Computed values

hexagonal Sc3Ir2Zn3 (P-62m, #189) was studied in r2SCAN meta-GGA, where its electrons per atom (filled shells, Sc 3d) equals 2.0, its band centre from the Fermi level (filled shells, Sc 3d) equals -2.47 eV, its electrons per atom (filled shells, Ir 5d) equals 8.3, its band centre from the Fermi level (filled shells, Ir 5d) equals -2.87 eV, its electrons per atom (filled shells, Zn 3d) equals 10 and its band centre from the Fermi level (filled shells, Zn 3d) equals -7.42 eV.
hexagonal ScHf3Zr2 (P-62m, #189) was studied in r2SCAN meta-GGA, where its permittivity at 633 nm (ε1) equals -0.09 and its permittivity at 633 nm (ε2) equals 25.
Within r2SCAN meta-GGA, Cs3K(NO3)2 (P-3m1) is found to have a net magnetic moment of 0.00 μB/atom.
monoclinic Na3MgIr2O6 (C2/m, #12) was studied in r2SCAN meta-GGA, where its electron density of states mass equals 16 m_e, its effective density of conduction states at 300 K equals 1.6e+21 per cm³, its distance to the next conduction band of its spin equals 1.79 eV, its hole mass equals 13 m_e, its hole density of states mass equals 20 m_e and its effective density of valence states at 300 K equals 2.2e+21 per cm³.
Within r2SCAN+U, tetragonal Na4PuO5 (I4/m, #87) is found to have a nearest neighbours (Pu–O) of 2.00 Å and a nearest neighbours (Na–O) of 2.33 Å.
orthorhombic Zr5Bi (Cmmm, #65) was studied in r2SCAN meta-GGA, where its bulk modulus equals 94 GPa.
Within r2SCAN meta-GGA, tetragonal Ru2Rh9Pt (P4/mmm, #123) is found to have a width of hyperbolic range of 0.00 eV and a mean interband ε2 from 800 to 2500 nm of 95.
Within HSE06 hybrid DFT, antifluorite K2ReBr6 (Fm-3m, #225) is found to have a calculated band gap of 2.51 eV.
Within r2SCAN meta-GGA, monoclinic Rb5F6 (C2/m, #12) is found to have a plasma frequency of 0.77 eV, a rms Fermi velocity of 0.61 ×10⁵ m/s, a resistivity times mean free path of 64.4 ×10⁻¹⁶ Ω m², a lowest plasma frequency of 0.11 eV, a highest plasma frequency of 1.33 eV and a resistivity times mean free path along best axis of 22.6 ×10⁻¹⁶ Ω m².
monoclinic K2Cu3RuF12 (C2, #5) was studied in HSE06 hybrid DFT, where its calculated least direct gap equals 2.57 eV.
Within r2SCAN + SOC, Ca2Bi2O2S3 (C2/m) is found to have a valence spin splitting of 0.00 meV, a valence spin splitting coefficient α of 0.00 eV Å, a conduction spin splitting of 0.00 meV and a conduction spin splitting coefficient α of 0.00 eV Å.
orthorhombic BaYPt10 (Pmmm, #47) was studied in r2SCAN meta-GGA, where its nearest neighbours (Pt–Pt) equals 2.65 Å, its nearest neighbours (Y–Pt) equals 3.02 Å and its nearest neighbours (Ba–Pt) equals 3.20 Å.
tetragonal Sc2Zr8O19 (P-4m2, #115) was studied in r2SCAN meta-GGA, where its electron mass (in the ab plane) equals 0.70 m_e.
Within r2SCAN meta-GGA, rhombohedral YPtAl4Ge2 (R-3m, #166) is found to have a nearest neighbours (Pt–Al) of 2.51 Å, a nearest neighbours (Al–Ge) of 2.58 Å and a nearest neighbours (Y–Ge) of 2.96 Å.
Within r2SCAN+rVV10, monoclinic Li2Pb3CeSe6 (C2/m, #12) is found to have a formation energy of -1.14 eV/atom.
beta′-Eu2Mo3O12 was studied in r2SCAN meta-GGA, where its formation energy equals -2.51 eV/atom.